- CuMo3S4 (space group P-1): DFT-r2SCAN product of resistivity and electron mean free path along the least favourable axis 38.0 ×10⁻¹⁶ Ω m²
- La2RuOsP2O2 (space group P-4m2): DFT-r2SCAN mean imaginary dielectric constant ε₂ due to interband transitions at wavelengths of 800 to 2500 nm 3.0
- RbMgAsCl6 (space group P312): DFT-HSE06 computed min. direct gap 4.54 eV, computed E_gap with SO coupling 4.40 eV, computed minimum vertical band gap in the presence of SOC 4.42 eV
- CsAg2SbSe4 (space group I222): r²SCAN+rVV10 principal component of the electric field gradient at the antimony site 0.36 ×10²¹ V/m², EFG asymmetry parameter η at the Sb site 0.05, abs(CQ) for Sb 4.73 MHz, highest nuclear quadrupole resonance frequency of antimony 1.42 MHz, principal component of the electric field gradient at the selenium site 41.7 ×10²¹ V/m², EFG asymmetry parameter η at the Se site 0.62
- La11Mn3C18 (space group R-3): DFT-r2SCAN B/G ratio 2.15, longitudinal wave speed cL 5.39 km/s, S-wave velocity VS 2.89 km/s, Debye-averaged speed of sound 3.22 km/s, Debye temperature 375 K, minimum lattice thermal conductivity κ_min 0.95 W m⁻¹ K⁻¹
- B2 ZrZn: DFT-r2SCAN shortest Zr–Zn distance 2.88 angstrom
- Ca2Fe2O5 (space group Ima2): r²SCAN+U shifted to the HSE06 gap n(0) 2.03, optical permittivity ε_opt 4.13, optical constant n at 589 nm 2.10, long-wavelength Δn 0.038, Δn(589 nm) 0.043, Abbe coefficient 19
- LiDyP4O12 (space group C2/c): DFT-r2SCAN (remark: 4f levels left out) energy above hull (E_hull) 0.0 meV atom⁻¹, density 3.66 g cm⁻³; vs expt.: density 3.642 g/cm³ (single crystal, 298 K, single-crystal X-ray diffraction)
- BaCu5As3 (space group Cmcm): DFT-r2SCAN mean imaginary dielectric constant ε₂ due to interband transitions at wavelengths of 800 to 2500 nm 20
- TaNi12Si3 (space group P4/mmm): DFT-r2SCAN real part ε1 of the complex permittivity for 633 nm light -8.8, ε″(633 nm) 34
- K2BrClF8 (space group Immm): DFT-r2SCAN hole effective mass along a 3.0 m₀, b-axis hole mass mh,b 3.4 m₀, c-axis hole mass mh,c 40 m₀
- MgGa2 (space group P6/mmm): DFT-r2SCAN principal component of the electric field gradient at the magnesium site -0.36 ×10²¹ V/m², EFG asymmetry parameter η at the Mg site 0.00, abs(CQ) for Mg 1.76 MHz, highest nuclear quadrupole resonance frequency of magnesium 0.527 MHz, principal component of the electric field gradient at the gallium site 4.36 ×10²¹ V/m², EFG asymmetry parameter η at the Ga site 0.00